With WC, we obtain for the Hf-Ta-W compound HfTa₄W₅ in P4/mmm, tetragonal ([100], [001] shear strain component = +2.4%) a density of states within about 0.2 eV of the Fermi level of 0.891 states/eV per atom.
With GW (G0W0 from HSE06), we obtain for CdLi₂Se₄Si in Pmn2₁, orthorhombic a calculated smallest direct gap of 3.715 eV and a median energy of the optical transitions of 7.723 eV.
With GGA-PBEsol, we obtain for a sheet of PbI2 (+1% biaxial strain in its plane) a hole mass (harmonic mean over directions) of 1.201 m_e, an energy relative to the unstrained cell of 0.659 meV/atom and a mean in-plane stress, positive in tension of 0.181 N/m.
Calculations on C₁₀H₅ClF₂N₂OS in P1̄, triclinic with PBE0-1/3 yield a calculated smallest direct gap of 4.985 eV.
Calculations on F₄GeNi in C2/c, monoclinic with HSE yield a magnetic moment of 0.3 μB/atom.
With CAM-B3LYP, we obtain for Li2CdSi in F-43m a calculated smallest direct gap of 3.722 eV.
Calculations on AsBi₂Ge₈P₃ in Pm, monoclinic (lattice fixed to that of Sn₈Bi₂AsP₃) with LDA yield a density of states within about 0.4 eV of the Fermi level of 0.320 states/eV per atom.
Calculations on the Pt-Ni compound Pt₇Ni₂ in P3̄1m, trigonal (antiferromagnetic order between adjacent (0001) planes) with PBEsol+SOC yield a magnetic moment of 0.0 μB/atom.
Calculations on CrMn₃P₄ (chromium manganese phosphide) in Pm, monoclinic with HSE yield a calculated band gap of 0.0 eV.
Calculations on Mg₂S₄Si in P3̄m1, trigonal with PET-OMat-S+D3(BJ) (machine-learned potential) yield a volume of 19 Å³/atom.
With r²SCAN, we obtain for Sc5RhPd4 in P4/mmm (+2% biaxial strain in the (100) plane) a lattice constant c of 16.75 Å, a density of 6.932 g/cm³, a mean distance to the nearest neighbour of 2.856 Å, a shortest distance from Rh to its first shell of neighbours of 2.823 Å, a longest distance from Rh to its first shell of neighbours of 2.823 Å and a strain normal to the (100) plane of -1.836 %.
With TPSSh, we obtain for In2Si2O7 in P21/m (+1.5% uniaxial strain along [100]) a calculated band gap of 3.5 eV.
With PET-OMat-S (machine-learned potential), we obtain for cadmium(II) sulfide (CdS) in R3m, rhombohedral a shear modulus (Hill average) of 17.89 GPa, a Young's modulus (Hill average) of 48.28 GPa, an elastic constant C11 of 79.03 GPa, an elastic constant C12 of 43.69 GPa, an elastic constant C13 of 36.93 GPa and an elastic constant C33 of 87.14 GPa. When CdS (hexagonal, P63mc) is measured, the shear modulus is 15 GPa (293 K, polycrystal average from single-crystal data) and the Young's modulus is 42 GPa (293 K, polycrystal average from single-crystal data).
With GGA-PBEsol, we obtain for ruthenium metal (Ru) in Fm3̄m, cubic (biaxial ε∥ = +1%, (111) plane) a density of states within about 0.2 eV of the Fermi level of 1.075 states/eV per atom, a mean Fermi velocity of 6.793 10⁵ m/s, an energy relative to the unstrained cell of 5.707 meV/atom and a mean in-plane stress, positive in tension of 7.145 GPa.
With PET-OMat-S (machine-learned potential), we obtain for SrCuSi (strontium copper silicide) in P6₃/mmc, hexagonal a formation energy of -0.3 eV/atom.
With r²SCAN+rVV10, we obtain for C₅Cl₃MnO₅Sn in P2₁/c, monoclinic (biaxial ε∥ = +2%, (001) plane) a longest distance from Mn to its first shell of neighbours of 1.856 Å.